DFT results

Crystal	Space group	Case	Theory	Calculated VBM–CBM gap [eV]	measured
AgW6	#69	(100) in-plane biaxial strain of +0.8%	PBEsol	0.00	-
In2O3	#148	+5.4% shear, axes [0001] and [11-20]	BLYP+D3(BJ)	0.82	unstrained In2O3 (cubic, Ia-3): band gap = 2.8 eV
Si4GeC2Sn	#6	-	r2SCAN+SOC	0.00	-
Co3Ru3WTa	#99	(001) in-plane biaxial strain of -0.75%	r2SCAN	0.00	-